Calculated properties

Crystal	System	Theory	Remark	Result
amorphous SiOₓ with x = 1.75 (modelled as Si40O70)	reaction Si-O + H2O → Si-OH + H-O of one molecule with one Si-O bond, at one 1.63 Å bond picked as typical, with the attacked Si bonded to 4 O, and the leaving O to 2 Si at an angle of 139° to the bond, with the molecule beside it, before it reacts	r2SCAN+rVV10	the glass is a bond-switching model	net charge on the attacked Si by Bader partitioning 3.26 e; Bader charge of the leaving oxygen -1.63 e; Bader charge of the molecule-derived O -1.24 e; Bader charge q(H) of the transferred atom 0.62 e
hydrogen-free a-SiOC containing 9 at.% carbon (Si₄₂C₁₀O₆₄ cell)	reaction Si-C + H2O → Si-OH + H-C of one molecule with one Si-C bond, at one 2.05 Å bond picked for a low transition state, with the attacked Si bonded to 2 O and 2 C, and the leaving C to 4 Si at angles of 100°, 101° and 113° to the bond, with the molecule beside it, before it reacts	r2SCAN+rVV10	the glass is a bond-switching model	net charge on the attacked Si by Bader partitioning 2.95 e; Bader charge of the leaving carbon -2.65 e; Bader charge of the molecule-derived O -1.22 e; Bader charge q(H) of the transferred atom 0.62 e
phosphosilicate glass with one P to eight Si (modelled as Si32P4O74)	reaction Si-O + HBr → Si-Br + H-O of one molecule with one Si-O bond, at one 1.61 Å bond picked as typical, with the attacked Si bonded to 4 O, and the leaving O to 2 Si at an angle of 158° to the bond, with the molecule beside it, before it reacts	r2SCAN+rVV10	the glass is a bond-switching model	net charge on the attacked Si by Bader partitioning 3.28 e; Bader charge of the leaving oxygen -1.64 e; Bader charge of the molecule-derived Br -0.23 e; Bader charge q(H) of the transferred atom 0.24 e
SiO₂ in the amorphous state	reaction Si-O + H2O → Si-OH + H-O of one molecule with one Si-O bond, one site picked for a low TS, d(Si–O) = 1.63 Å, CN(attacked Si) = 4 O, CN(leaving O) = 2 Si, θ(Si–O–Si) = 117°, pre-reactive complex	r2SCAN+rVV10	a learned potential made the glass	net charge on the attacked Si by Bader partitioning 3.25 e; Bader charge of the leaving oxygen -1.62 e; Bader charge of the molecule-derived O -1.24 e; Bader charge q(H) of the transferred atom 0.62 e
bridged organosilica glass (SiCOH) with 25% CH₂ and 75% O bridges (simulated as Si₃₂C₁₆O₄₈H₃₂)	reaction Si-O + HBr → Si-Br + H-O of one molecule with one Si-O bond, initial state with the molecule next to one representative site: d(Si–O) = 1.62 Å, ∠Si–O–Si = 144°, attacked Si neighbors 4 O, leaving O neighbors 2 Si	r2SCAN+rVV10	the glass is a bond-switching model	net charge on the attacked Si by Bader partitioning 3.27 e; Bader charge of the leaving oxygen -1.64 e; Bader charge of the molecule-derived Br -0.15 e; Bader charge q(H) of the transferred atom 0.17 e
Si₃N₄ in the amorphous state	reaction Si-N + HF → Si-F + H-N of one molecule with one Si-N bond, product state for one 1.63 Å Si–N bond chosen for a low-energy transition state, attacked Si bonded to 4 N, leaving N bonded to 2 Si with a bond angle of 113°	r2SCAN+rVV10	a learned potential made the glass; the molecule splits at another bond first; the attacked bond doesn't fully break	net charge on the attacked Si by Bader partitioning 3.11 e; Bader charge of the leaving nitrogen -1.98 e; Bader charge of the molecule-derived F -0.88 e; Bader charge q(H) of the transferred atom 0.45 e
hydrogenated amorphous SiC with 42 atomic percent hydrogen (simulated as Si₄₀C₄₄H₆₀)	reaction Si-Si + HF → Si-F + H-Si of one molecule with one Si-Si bond, at one 2.21 Å bond picked as typical, with the attacked Si bonded to 1 H, 2 C and 1 Si, and the leaving Si to 3 C and 1 Si at angles of 88°, 100° and 115° to the bond, with the molecule beside it, before it reacts	r2SCAN+rVV10	the glass is a bond-switching model	net charge on the attacked Si by Bader partitioning 1.78 e; Bader charge of the leaving silicon 2.18 e; Bader charge of the molecule-derived F -0.80 e; Bader charge q(H) of the transferred atom 0.70 e
hydrogenated amorphous silicon carbonitride (SiCN:H) with 39% H (modelled as Si36N22C28H54)	reaction Si-C + HF → Si-F + H-C of one molecule with one Si-C bond, at one 1.85 Å bond picked as typical, with the attacked Si bonded to 1 H, 1 N and 2 C, and the leaving C to 1 H and 3 Si at angles of 106°, 110° and 116° to the bond, with the molecule beside it, before it reacts	r2SCAN+rVV10	the glass is a bond-switching model	net charge on the attacked Si by Bader partitioning 2.83 e; Bader charge of the leaving carbon -2.10 e; Bader charge of the molecule-derived F -0.80 e; Bader charge q(H) of the transferred atom 0.70 e
low-k organosilicate glass (SiCOH) with a 2:3 CH3:Si ratio (Si₂₇C₁₈O₄₅H₅₄ supercell)	reaction Si-CH3 + HBr → Si-Br + CH4 of one molecule with one Si-CH3 bond, molecule alongside one representative 1.84 Å linkage but not yet reacted, for attack on Si (linked to 3 O, 1 C) with C leaving (linked to 3 H, 1 Si, at 110°/112°/112° to the bond)	r2SCAN+rVV10	the glass is a bond-switching model	net charge on the attacked Si by Bader partitioning 3.15 e; Bader charge of the leaving carbon -0.74 e; Bader charge of the molecule-derived Br -0.19 e; Bader charge q(H) of the transferred atom 0.20 e
amorphous Si₄₄O₆₆ (SiOₓ, x = 1.5)	reaction Si-Si + HF → Si-F + H-Si of one molecule with one Si-Si bond, at one 2.32 Å bond picked as typical, with the attacked Si bonded to 3 O and 1 Si, and the leaving Si to 2 O and 2 Si at angles of 97°, 109° and 130° to the bond, with the molecule beside it, before it reacts	r2SCAN+rVV10	the glass is a bond-switching model	net charge on the attacked Si by Bader partitioning 2.48 e; Bader charge of the leaving silicon 1.55 e; Bader charge of the molecule-derived F -0.82 e; Bader charge q(H) of the transferred atom 0.74 e
BPSG dielectric containing three boron and two phosphorus atoms per 14 silicon atoms (represented by Si₂₈B₆P₄O₇₅)	reaction Si-O + H2O → Si-OH + H-O of one molecule with one Si-O bond, initial state with the molecule next to one representative site: d(Si–O) = 1.64 Å, ∠Si–O–Si = 128°, attacked Si neighbors 4 O, leaving O neighbors 2 Si	r2SCAN+rVV10	the glass is a bond-switching model	net charge on the attacked Si by Bader partitioning 3.28 e; Bader charge of the leaving oxygen -1.63 e; Bader charge of the molecule-derived O -1.26 e; Bader charge q(H) of the transferred atom 0.64 e
SiN:H (amorphous, H content 20 at.%, model Si₄₄N₆₂H₂₆)	reaction Si-N + NH3 → Si-NH2 + H-N of one molecule with one Si-N bond, at one 1.78 Å bond picked for a low transition state, with the attacked Si bonded to 1 H and 3 N, and the leaving N to 3 Si at angles of 107° and 120° to the bond, at the transition state	r2SCAN+rVV10	the glass is a bond-switching model	net charge on the attacked Si by Bader partitioning 2.96 e; Bader charge of the leaving nitrogen -2.20 e; Bader charge of the molecule-derived N -1.44 e; Bader charge q(H) of the transferred atom 0.49 e